DFT results

At the LDA level, CuNi (Cmmm) (remark: doubtful) shows a density of states N(E) averaged over approximately EF ± 0.2 eV of 0.917 states/eV per atom.
According to WC, HfSi₂N₃ (I4/mmm) has a density of states N(E) averaged over approximately EF ± 0.2 eV of 0.442 states/eV per atom.
According to GGA-PBE, AlGaNSb (R3m) has a density of states N(E) averaged over approximately EF ± 0.2 eV of 0.304 states/eV per atom and a mean Fermi speed of 5.212 10⁵ m/s.
According to GGA-PBEsol, Zn₃Mn (Pm-3m) (remark: not the ground state) has a density of states N(E) averaged over approximately EF ± 0.2 eV of 0.547 states/eV per atom, a mean Fermi speed of 4.827 10⁵ m/s, a spin polarization near the Fermi level of -15.34 %, a Voigt–Reuss–Hill shear modulus of 59.85 GPa, a Hill-averaged Young's modulus of 150.4 GPa and a stiffness matrix element C11 of 154.0 GPa.
At the GGA-PBE level, Ti₃WHfC₅ (R3m) (-1% biaxial strain in the (0001) plane) shows a density of states N(E) averaged over approximately EF ± 0.2 eV of 0.222 states/eV per atom, an E_strained − E_unstrained of 3.922 meV per atom and a mean in-plane stress σ∥ (positive = tensile) of -5.868 GPa.
According to GGA-PBEsol, tetragonal MoB has a density of states N(E) averaged over approximately EF ± 0.2 eV of 0.333 states/eV per atom.
At the LDA level, TiNbSr₂O₆ (P4/mmm) (+4.5% biaxial strain in the (100) plane, other dimensions held) shows a density of states N(E) averaged over approximately EF ± 0.2 eV of 0.212 states/eV per atom, an E_strained − E_unstrained of 64.07 meV per atom and a mean in-plane stress σ∥ (positive = tensile) of 17.01 GPa.
According to GGA-PBEsol, NiO (P4₂/mnm) has a density of states N(E) averaged over approximately EF ± 0.2 eV of 1.107 states/eV per atom.